We ran DFT (PBEsol) on CsKLiAlH6 (F-43m, cubic) and found that its volume per atom is 13 A^3/atom.

When ZnAlGaSeTe3 (P1) is calculated with vdW-DF2, the volume per atom is 33 A^3/atom.

We ran DFT (PBEsol) on TiCoAgAl (P4mm, tetragonal) and found that its volume per atom is 14 A^3/atom.

We ran DFT (PBEsol) on Sr2AgSbO6 (I4/m, tetragonal) and found that its volume per atom is 13 A^3/atom.

When Lu6In2S7O5 (P1) is calculated with MACE-MPA-0 (machine-learned potential), the volume per atom is 20 A^3/atom.

We ran r2SCAN meta-GGA on Sr2CaTcO6 (I4/m, tetragonal) and found that its volume per atom is 14 A^3/atom.

We ran SOGGA on Sr2Au2Bi (P4/mbm) and found that its volume per atom is 27 A^3/atom.

We ran DFT (PBEsol) on MgBeC2N4 (C222, orthorhombic) and found that its volume per atom is 12 A^3/atom.

When Ag2SiSSe2 (Cmc21, orthorhombic) is calculated with r2SCAN meta-GGA, the volume per atom is 23 A^3/atom.

When RbLiH2Br4 (I222, orthorhombic) is calculated with r2SCAN meta-GGA, the volume per atom is 27 A^3/atom.

When Sn2Ge8S2TeSe7 (Pm) is calculated with DFT (PBEsol), the volume per atom is 23 A^3/atom.

We ran r2SCAN meta-GGA on Zr2PdSb3 (P-4m2, tetragonal) and found that its volume per atom is 23 A^3/atom.